First-principles data

formula & symmetry & system & functional & result \\
\hline
orthorhombic RuPt (100) surface & Pmn21, #31 & t_film = 8.2 Å & optB88-vdW & density of electronic states g(E) within roughly 0.2 eV on either side of the Fermi level 1.458 states/eV per atom \\
RbLi6BiO6 & R-3m & neutral Li vacancy, 28-atom cell & PBE+D3(BJ) & total magnetization of the cell 0.969 μ_B; maximum site-projected spin moment 0.115 μ_B \\
CrB-type CaSi (001) surface & Cmcm, #63 & t_film = 7.8 Å & MACE-MPA-0 (machine-learned potential) & surface energy γ 0.83 J m-2 \\
monoclinic SnGe2O6 & C2, #5 & - & SevenNet-0 (machine-learned potential) & bulk elastic modulus 29 GPa \\